First-principles data

Compound; Symmetry; Case; Functional; Remark; Result
α-arsenic(III) telluride; C2/m; vanadium dopant on a Te site (site 3 of 3), 1 in 18; RS-DDH; -; max. atomic spin moment ms 2.159 μB
Sr2Zn2Sb2O; P6_3/mmc; neutral vacant Sr site (3-fold site), 42-atom cell; r2SCAN; doubtful: the moment doesn't fit the electron count, so bands are partly filled on this k-mesh; "net spin magnetisation per cell 0.851 μB; max. atomic spin moment ms 0.048 μB"
YCuF6; R-3; -; MGGAC; -; max. atomic spin moment ms 1.264 μB
Sb2SSe2; R-3m; 2D slab, 2 layers; HSEsol; -; IP 5.59 eV
EuAg4In8; C2/m; -; PBEsol; -; "density of states N(E) averaged over approximately EF ± 0.4 eV 0.576 states/eV per atom; spin polarisation in the vicinity of the Fermi level 40.89 %; max. atomic spin moment ms 6.883 μB"
Ga2Al2BAs5; R3m; neutral B-on-Ga antisite (site 1 of 2), 40-atom cell; r2SCAN; -; "average outward movement of the atoms coordinating the defect site -0.249 Å; maximum atomic displacement in the host lattice 0.301 Å"
In5GaPSb5; Cm; Ge dopant on an In site (site 1 of 5), 1 in 15; HSE06; doubtful; substitution energy E_sub 1.24 eV
BaGaAlSeS3; Aem2; -; r2SCAN; -; "hole effective mass (harmonic mean over directions) 0.748 m_e; polycrystalline shear modulus in the Voigt-Reuss-Hill approximation 19.01 GPa; Young's modulus (Voigt–Reuss–Hill average) 47.94 GPa; formation energy referenced to the P4/nbm phases of BaGaAlS4 and BaGaAlSe4 4.853 meV/atom; polycrystalline Poisson's ratio ν (Hill average) 0.261; polycrystalline longitudinal sound velocity 4.026 km s⁻¹"